Simulation summary

[r2SCAN molecular dynamics] adsorbate-free GaN(10-10), recoil ejection of N from the surface, kick along the outward normal to the N atom, which has 4 N-Ga bonds to the surface and lies 0.91 Å below the highest atom, 0.99 nm² cell at 0 K, one trajectory after a recoil of 9.16 eV: maximum attractive force on the departing N atom = 5.15 eV/Å, upward displacement of the N atom at maximum force = 1.77 Å, off-normal flight angle at the point of N escape = 32 deg, lateral KE of the ejected N as it comes clear = 0.11 eV, kinetic energy of the substrate when N clears the surface = 0.40 eV, largest displacement of any substrate atom when the nitrogen atom breaks free of the surface = 0.58 Å